Computed values

Calculations on the metal atom (of those within 4 Å) whose 1s level changes most at an O vacancy (charge +2) in low-density a-InGaZnO4 (ρ = 4.75 g/cm³) with r2SCAN meta-GGA (remark: such values missed their lab check; a learned potential made the glass; some sites include a lasting rearrangement of the glass) yield a site-averaged magnitude of the ⁶⁷Zn NMR quadrupolar coupling C_Q (10 such Zn sites) of 48.4 MHz, a smallest magnitude of C_Q = e²qQ/h for ⁶⁷Zn among 10 sites where the species is Zn of 14.7 MHz, a maximum absolute nuclear quadrupole coupling constant C_Q of zinc-67 among 10 sites where that atom is zinc of 57.5 MHz, a 1σ variation over 10 Zn sites in the unsigned ⁶⁷Zn NMR quadrupolar coupling C_Q of 12.4 MHz, a mean absolute ⁷¹Ga quadrupolar coupling constant C_Q over 8 sites where that atom is Ga of 33.3 MHz and an absolute ⁷¹Ga C_Q (lowest of 8 sites where that metal is Ga) of 11.7 MHz.